DFT results

Task: estimate the harmonic transition-state theory on RPBE//rev-vdW-DF2 result for the reaction Mo((CH3)3CN)2(N(CH3)2)2* → Mo(CH3C(CH2)(CH3)N)((CH3)3CN)(N(CH3)2)2* + H* on Mo(321).
Answer: decadic logarithm of the forward rate coefficient in s⁻¹ at 200 °C 7.9, decadic logarithm of the forward rate coefficient in s⁻¹ at 300 °C 8.7, decadic logarithm of the forward rate coefficient in s⁻¹ at 400 °C 9.4, log10 of the backward rate constant in site⁻¹ s⁻¹ at 300 °C and unit coverages 2.8 and common logarithm of the reaction probability per molecule striking the surface from the gas at 300 °C -7.5

Task: estimate the harmonic transition-state theory on rev-vdW-DF2 result for the reaction Ru(Me-amd)(CO)2* → Ru(CO)2* + Me-amd* on Ru(10-11) (Me-amd: N,N'-dimethylacetamidinate) (remark: this method missed its lab check on barriers).
Answer: decadic logarithm of the forward rate coefficient in s⁻¹ at 200 °C 7.3, decadic logarithm of the forward rate coefficient in s⁻¹ at 300 °C 8.3, decadic logarithm of the forward rate coefficient in s⁻¹ at 400 °C 9.0 and log10 of the backward rate constant in site⁻¹ s⁻¹ at 300 °C and unit coverages 4.2